First-principles data

| Compound | Symmetry | Theory | Pt-site bond length averaged over the 9 nearest neighbours [Å] |
|---|---|---|---|
| PdPtSi4Ti2 | No. 6 | DFT-PBEsol | 2.586 |